First-principles data

Formula, Space group, Theory, Result
orthorhombic MnPd11, "Immm, orthorhombic", r²SCAN, Mn magnetic moment 4.18 μB
orthorhombic LaYMg3, "Imma, orthorhombic", r²SCAN, La magnetic moment -0.04 μB
ScHfN, P3m1, r²SCAN, Sc magnetic moment 0.11 μB
Na2UHf2Se6, C2/m, r2SCAN+rVV10, U magnetic moment 2.46 μB; Hf magnetic moment 0.16 μB
orthorhombic K3FeO4, "Pnma, orthorhombic", r2SCAN+U, Fe magnetic moment 2.29 μB
tetragonal Fe4Si, "I4/m, tetragonal", r²SCAN, Fe magnetic moment 2.62 μB; Si magnetic moment -0.10 μB
Y8FeGa2, C2/m, r²SCAN, Fe magnetic moment 2.68 μB
Np(BF4)3, P63/m, r2SCAN+U, Np magnetic moment 3.57 μB
tetragonal Rh6PdPt2, "P42/mnm, tetragonal", r²SCAN, Pd magnetic moment 0.04 μB; Pt magnetic moment 0.04 μB
tetragonal NbNiIrAl, "I-4m2, tetragonal", r²SCAN, Nb magnetic moment 0.19 μB; Ni magnetic moment 0.67 μB; Ir magnetic moment 0.13 μB
cubic Mn2Pd6B, "Fm-3m, cubic", r²SCAN, Mn magnetic moment 4.36 μB; Pd magnetic moment 0.11 μB
cubic Mg2Ni6BC, "Fm-3m, cubic", r²SCAN, Ni magnetic moment 0.19 μB; C magnetic moment 0.04 μB
YMnC2, Amm2, r²SCAN, Y magnetic moment -0.06 μB; Mn magnetic moment 2.52 μB; C magnetic moment -0.05 μB
Fr2CuAmBr6, Fm-3m, r2SCAN+rVV10, Cu magnetic moment -0.20 μB; Am magnetic moment 6.07 μB; Br magnetic moment -0.03 μB
Y4CoIn3, P4/mmm, r²SCAN, Co magnetic moment 1.69 μB
rhombohedral Li2NbBr6, "R-3, rhombohedral", r2SCAN+rVV10, Nb magnetic moment 0.70 μB
Ta2FeB2, Immm, r²SCAN, Fe magnetic moment 1.99 μB
cubic LaYAgSn, "F-43m, cubic", r²SCAN, La magnetic moment 0.21 μB; Y magnetic moment 0.26 μB; Ag magnetic moment 0.06 μB; Sn magnetic moment -0.07 μB
trigonal HfTiN, "P3m1, trigonal", r²SCAN, Ti magnetic moment 0.09 μB
monoclinic Tl2CeNp2S6, "C2/m, monoclinic", r2SCAN+rVV10, Ce magnetic moment 0.62 μB; Np magnetic moment 3.44 μB
KCaMnBr6, P-31c, r2SCAN+U+rVV10, Mn magnetic moment 4.17 μB; Br magnetic moment -0.05 μB
monoclinic LaAl3AmO7, "P21, monoclinic", r²SCAN, Am magnetic moment 6.23 μB
Sc3ZrIn, C2/m, r²SCAN, Zr magnetic moment -0.05 μB
K3YU2S6, C2/m, r2SCAN+rVV10, Y magnetic moment 0.05 μB; U magnetic moment 2.57 μB
CsKWF6, P-31c, r2SCAN+U, W magnetic moment 0.96 μB; F magnetic moment 0.03 μB
orthorhombic Sr2CrN3, "Cmcm, orthorhombic", r²SCAN, Cr magnetic moment 0.28 μB
tetragonal Ba2PdO2F2, "I4/mmm, tetragonal", r²SCAN, Pd magnetic moment 0.09 μB
rhombohedral AlCr2VS6, "R3, rhombohedral", r²SCAN, Al magnetic moment 0.04 μB; V magnetic moment 1.72 μB
hexagonal Ca6AlSb2, "P-62m, hexagonal", r2SCAN+rVV10, Al magnetic moment -0.06 μB
Cs2LiFe(CN)6, Fm-3m, r²SCAN, Fe magnetic moment 0.87 μB
orthorhombic NiPd4Au, "Pmmm, orthorhombic", r²SCAN, Ni magnetic moment 1.21 μB; Au magnetic moment 0.03 μB
orthorhombic KFeUSe3, "Cmcm, orthorhombic", r2SCAN+rVV10, Fe magnetic moment 3.04 μB; U magnetic moment -2.17 μB